{"formula": "AuIr2Y3Mg3", "sg": "P-62m, #189", "xc": "MACE-MPA-0 (machine-learned potential)", "elastic constant C44 [GPa]": 49.96, "Poisson's ratio (Hill average)": 0.310, "longitudinal speed of sound in a polycrystal [km/s]": 4.107, "transverse speed of sound in a polycrystal [km/s]": 2.155, "elastic Debye temperature [K]": 258.7}
{"formula": "CaSr4Ba7", "sg": "P-3m1, #164", "xc": "DFT-PBEsol", "elastic constant C44 [GPa]": 5.51, "Poisson's ratio (Hill average)": 0.252, "longitudinal speed of sound in a polycrystal [km/s]": 2.345, "transverse speed of sound in a polycrystal [km/s]": 1.350, "elastic Debye temperature [K]": 117.8}
{"formula": "InRh2Nb2Sb", "sg": "I-42d, #122", "xc": "PET-OMAD-S (machine-learned potential)", "elastic constant C44 [GPa]": 64.72, "Poisson's ratio (Hill average)": 0.313, "longitudinal speed of sound in a polycrystal [km/s]": 5.161, "transverse speed of sound in a polycrystal [km/s]": 2.695, "elastic Debye temperature [K]": 335.6}
{"formula": "CrTa3", "sg": "P4/mmm, #123", "xc": "MACE-MPA-0 (machine-learned potential)", "elastic constant C44 [GPa]": 59.06, "Poisson's ratio (Hill average)": 0.368, "longitudinal speed of sound in a polycrystal [km/s]": 4.620, "transverse speed of sound in a polycrystal [km/s]": 2.113, "elastic Debye temperature [K]": 278.2}
{"formula": "Li4BaAs2", "sg": "R-3m", "xc": "SevenNet-l3i5 (machine-learned potential)", "elastic constant C44 [GPa]": 17.19, "Poisson's ratio (Hill average)": 0.179, "longitudinal speed of sound in a polycrystal [km/s]": 3.984, "transverse speed of sound in a polycrystal [km/s]": 2.492, "elastic Debye temperature [K]": 297.3}
{"formula": "Al3CuTi2", "sg": "P6_3/mmc, #194", "xc": "EAM (force field)", "remark": "doubtful: it relaxed to a cell whose proportions differ from the given one's by over 8%", "elastic constant C44 [GPa]": 19.13, "highest zone-centre vibration of the computed cell [cm⁻¹]": 423.3, "Poisson's ratio (Hill average)": 0.362, "longitudinal speed of sound in a polycrystal [km/s]": 4.908, "transverse speed of sound in a polycrystal [km/s]": 2.281, "elastic Debye temperature [K]": 302.9}
{"formula": "Zr3O2", "sg": "R-3c, #167", "xc": "MACE-MPA-0 (machine-learned potential)", "elastic constant C44 [GPa]": 88.48, "Poisson's ratio (Hill average)": 0.314, "longitudinal speed of sound in a polycrystal [km/s]": 6.557, "transverse speed of sound in a polycrystal [km/s]": 3.414, "elastic Debye temperature [K]": 461.9}
{"formula": "PtCs2F4Br2", "sg": "I4/mmm, #139", "xc": "PET-MAD-S 1.6+D3(BJ) (machine-learned potential)", "elastic constant C44 [GPa]": 3.81, "highest zone-centre vibration of the computed cell [cm⁻¹]": 544.7, "Poisson's ratio (Hill average)": 0.303, "longitudinal speed of sound in a polycrystal [km/s]": 2.354, "transverse speed of sound in a polycrystal [km/s]": 1.250, "elastic Debye temperature [K]": 145.1}
{"formula": "NiAgCu2", "sg": "I4/mmm", "xc": "EAM (force field)", "elastic constant C44 [GPa]": 44.69, "Poisson's ratio (Hill average)": 0.414, "longitudinal speed of sound in a polycrystal [km/s]": 3.924, "transverse speed of sound in a polycrystal [km/s]": 1.502, "elastic Debye temperature [K]": 213.9}
{"formula": "tetragonal antiperovskite Li2HOCl", "xc": "SevenNet-l3i5+D3(BJ) (machine-learned potential)", "elastic constant C44 [GPa]": 28.57, "Poisson's ratio (Hill average)": 0.258}
{"formula": "Zn5Zr2Sc", "sg": "I4/mmm, #139", "xc": "PET-MAD-S 1.6 (machine-learned potential)", "elastic constant C44 [GPa]": 51.44, "Poisson's ratio (Hill average)": 0.328, "longitudinal speed of sound in a polycrystal [km/s]": 4.359, "transverse speed of sound in a polycrystal [km/s]": 2.208, "elastic Debye temperature [K]": 285.5}
{"formula": "ReAgKBr6", "sg": "P312, #149", "xc": "MACE-MPA-0 (machine-learned potential)", "elastic constant C44 [GPa]": 3.54, "highest zone-centre vibration of the computed cell [cm⁻¹]": 192.5, "Poisson's ratio (Hill average)": 0.366, "longitudinal speed of sound in a polycrystal [km/s]": 1.930, "transverse speed of sound in a polycrystal [km/s]": 0.888, "elastic Debye temperature [K]": 90.60}
{"formula": "ZrPt4Hg4", "sg": "I4/mmm", "xc": "MACE-MPA-0 (machine-learned potential)", "elastic constant C44 [GPa]": 15.16, "highest zone-centre vibration of the computed cell [cm⁻¹]": 166.6, "Poisson's ratio (Hill average)": 0.433, "longitudinal speed of sound in a polycrystal [km/s]": 3.147, "transverse speed of sound in a polycrystal [km/s]": 1.079, "elastic Debye temperature [K]": 138.3}
{"formula": "ZrO2", "sg": "P42/nmc", "measured": "Poisson's ratio 0.31 (298 K, partially stabilised with 3 mol% Y2O3); ZrO2 (phase not stated): longitudinal speed of sound 7.02 km/s (ceramic, sample density 5.70 g/cm3), transverse speed of sound 3660 m/s, or 3.66 km/s (ceramic, sample density 5.70 g/cm3)", "xc": "DFT-PBEsol", "elastic constant C44 [GPa]": 31.89, "Poisson's ratio (Hill average)": 0.326, "longitudinal speed of sound in a polycrystal [km/s]": 6.852, "transverse speed of sound in a polycrystal [km/s]": 3.482, "elastic Debye temperature [K]": 521.0}
{"formula": "chalcopyrite CuAlSe2", "sg": "I-42d", "xc": "PET-OMAD-S (machine-learned potential)", "elastic constant C44 [GPa]": 37.91, "Poisson's ratio (Hill average)": 0.332, "longitudinal speed of sound in a polycrystal [km/s]": 4.671, "transverse speed of sound in a polycrystal [km/s]": 2.344, "elastic Debye temperature [K]": 282.3}
{"formula": "CaSrCsO6I", "sg": "R3, #146", "xc": "SevenNet-0 (machine-learned potential)", "elastic constant C44 [GPa]": 26.29, "highest zone-centre vibration of the computed cell [cm⁻¹]": 651.6, "energy of mixing from CsSr2O6I and CsCa2O6I in the R3 structure [meV/atom]": -9.636, "Poisson's ratio (Hill average)": 0.319, "longitudinal speed of sound in a polycrystal [km/s]": 4.649, "transverse speed of sound in a polycrystal [km/s]": 2.399}
{"formula": "Ru3NbTi2", "sg": "P4/mmm, #123", "xc": "MACE-MPA-0 (machine-learned potential)", "elastic constant C44 [GPa]": 55.98, "Poisson's ratio (Hill average)": 0.349}
{"formula": "AlTlSe2", "sg": "I4/mcm, #140", "xc": "DFT-PBEsol", "elastic constant C44 [GPa]": 15.49, "Poisson's ratio (Hill average)": 0.284, "longitudinal speed of sound in a polycrystal [km/s]": 2.970, "transverse speed of sound in a polycrystal [km/s]": 1.631, "elastic Debye temperature [K]": 184.7}
{"formula": "Al2Ag4La", "sg": "I4/mmm, #139", "xc": "MACE-MPA-0 (machine-learned potential)", "elastic constant C44 [GPa]": 22.47, "Poisson's ratio (Hill average)": 0.360, "longitudinal speed of sound in a polycrystal [km/s]": 3.851, "transverse speed of sound in a polycrystal [km/s]": 1.798, "elastic Debye temperature [K]": 223.3}
{"formula": "Cu2TeCl6", "sg": "R-3, #148", "xc": "SevenNet-0+D3(BJ) (machine-learned potential)", "elastic constant C44 [GPa]": 6.39, "Poisson's ratio (Hill average)": 0.324}
{"formula": "ordered ZnS0.8Te0.2", "sg": "I-4, #82", "xc": "Stillinger-Weber (force field)", "elastic constant C44 [GPa]": 34.18, "Poisson's ratio (Hill average)": 0.329, "longitudinal speed of sound in a polycrystal [km/s]": 5.122, "transverse speed of sound in a polycrystal [km/s]": 2.585, "elastic Debye temperature [K]": 309.7}
{"formula": "ZnNiPd2Sc4", "sg": "R-3m, #166", "xc": "PET-OMat-S (machine-learned potential)", "elastic constant C44 [GPa]": 26.85, "Poisson's ratio (Hill average)": 0.353, "longitudinal speed of sound in a polycrystal [km/s]": 4.816, "transverse speed of sound in a polycrystal [km/s]": 2.296, "elastic Debye temperature [K]": 294.4}
{"formula": "Cd3Hg2S2Se3", "sg": "R3m", "xc": "Stillinger-Weber (force field)", "elastic constant C44 [GPa]": 26.25, "Poisson's ratio (Hill average)": 0.282}
{"formula": "InPd6La2", "sg": "P-3m1, #164", "xc": "DFT-PBEsol", "elastic constant C44 [GPa]": 21.75, "Poisson's ratio (Hill average)": 0.364, "longitudinal speed of sound in a polycrystal [km/s]": 3.954, "transverse speed of sound in a polycrystal [km/s]": 1.831, "elastic Debye temperature [K]": 228.1}